{"compound": "V3Ru2", "space_group": "P4/mmm", "method": "PBEsol", "formation energy [eV/atom]": -0.26}
{"compound": "MoPt3", "space_group": "I4/mmm", "method": "RPA@PBEsol", "remark": "doubtful: it includes the strain energy of another functional's geometry", "formation energy [eV/atom]": -0.31}
{"compound": "LiBiO2", "space_group": "P21/m", "method": "PBEsol+D3(BJ)", "formation energy [eV/atom]": -1.54}
{"compound": "SnMoSe4", "space_group": "Cm", "method": "SCAN+rVV10", "remark": "doubtful: it includes the strain energy of another functional's geometry", "formation energy [eV/atom]": -0.23}